Q: What does OFR2 give for Ti$_{3}$RePd$_{2}$ in P4/mmm?
A: The formation energy is -0.54 eV atom⁻¹.

Task: estimate the DFT-PBEsol result for TaNb$_{2}$Mo$_{3}$ in P4/mmm.
Answer: formation energy -0.15 eV atom⁻¹

Q: What does DFT (LDA) give for K$_{2}$PdH$_{2}$ in I4/mmm?
A: The formation energy is -0.38 eV atom⁻¹.

Task: estimate the hybrid DFT (HSE06) result for MgZn2SbS4 in I-42m.
Answer: formation energy -0.59 eV atom⁻¹

Q: What does RPA@r²SCAN give for ScHfN$_{2}$ in R$\bar{3}$m?
A: The formation energy is -1.98 eV atom⁻¹.

Q: What does DFT-PBEsol give for LaZrPd$_{2}$Sb$_{2}$ in P$\bar{3}$m1?
A: The formation energy is -0.96 eV atom⁻¹.

Task: estimate the DFT (r2SCAN) result for Mg3InN3 in P4/mmm (remark: doubtful).
Answer: formation energy -0.41 eV atom⁻¹

Q: What does TM give for MgLaNi$_{2}$Bi$_{2}$ in P$\bar{3}$m1?
A: The formation energy is -0.41 eV atom⁻¹.

Q: What does r²SCAN+SOC give for Cs$_{2}$ZnMgI$_{2}$Br$_{4}$ in I4/mmm (remark: doubtful: it includes the strain energy of another functional's geometry)?
A: The formation energy is -1.59 eV atom⁻¹.

Task: estimate the DFT-PBEsol result for Ag$_{6}$SbAsO$_{8}$ in P23.
Answer: formation energy -0.55 eV atom⁻¹

Q: What does DFT (LDA) give for Mg$_{3}$Au$_{4}$Zn in P4/mmm (remark: doubtful: it includes the strain energy of another functional's geometry)?
A: The formation energy is -0.55 eV atom⁻¹.

Q: What does DFT (r2SCAN) give for VCu3 in Fm-3m?
A: The formation energy is 0.16 eV atom⁻¹.

Task: estimate the DFT (LDA) result for ZrPbO4 in I41/a (remark: doubtful: it includes the strain energy of another functional's geometry).
Answer: formation energy -2.58 eV atom⁻¹

Q: What does DFT (LDA) give for Zr$_{4}$PdAu in I422?
A: The formation energy is -0.46 eV atom⁻¹.

Q: What does DFT-PBEsol give for CuHg2AlSe4 in I-4?
A: The formation energy is -0.41 eV atom⁻¹.

Task: estimate the DFT (LDA) result for NiAgIn in Imma (remark: doubtful: it includes the strain energy of another functional's geometry).
Answer: formation energy 0.12 eV atom⁻¹

Task: estimate the PET-OMat-S (machine-learned potential) result for Mg3RhCu2 in P-3m1.
Answer: formation energy -0.24 eV atom⁻¹

Q: What does vdW-DF3-opt1 give for K2BaCdBiSb in I212121?
A: The formation energy is -0.56 eV atom⁻¹.

Q: What does DFT (r2SCAN) give for Sn$_{2}$C$_{3}$Si$_{3}$ in Cmm2?
A: The formation energy is 0.69 eV atom⁻¹.

Task: estimate the N12 result for CaCd$_{4}$Zn$_{2}$ in I4/mmm.
Answer: formation energy -0.10 eV atom⁻¹

Q: What does MS0 give for Ta$_{3}$WCo$_{2}$ in Fmm2?
A: The formation energy is -0.19 eV atom⁻¹.

Task: estimate the PET-OMat-S (machine-learned potential) result for MgGdPtGe$_{2}$ in I$\bar{4}$m2.
Answer: formation energy -0.75 eV atom⁻¹

Task: estimate the DFT-PBEsol result for ZnGaSbTe in R3m.
Answer: formation energy -0.24 eV atom⁻¹

Q: What does PET-OMat-S (machine-learned potential) give for HfZrTaCu in I4/mmm?
A: The formation energy is 0.03 eV atom⁻¹.